DFT (r2SCAN) predicts that Mn diffusion in bulk fcc Ir (remark: this method missed its lab check) has a migration barrier of the pair of substitutional Mn and a vacancy on Ir sites of 2.65 eV.